compound & case & theory & remark & atomic s spin population ρs in the PAW sphere [electrons] & p-electron spin moment of the atom within its PAW sphere [electrons] \\
\hline
a-InGaZnO4 & O atom (neighbours Ga at 1.83 Å (which has 3 O), Ga at 1.92 Å (5 O), In at 2.17 Å (5 O); 2.92 Å from the defect) at an O vacancy holding one H (charge 0; as H on metal; the missing O was bonded to 1 Ga and 3 Zn; nearest metals Zn at 1.7 Å, Zn at 1.9 Å, Ga at 2.1 Å, Zn at 2.2 Å and In at 3.4 Å) & r²SCAN & a learned potential made the glass; it may ionize in a larger cell; this form is never the stable one in HSE06 & 0.005 & 0.029 \\